Calculated properties

At the PBEsol level, Zr2TiBi in Cmcm (-1.5% uniaxial deformation along [001]) shows a V/N of 21.7 Å³/atom.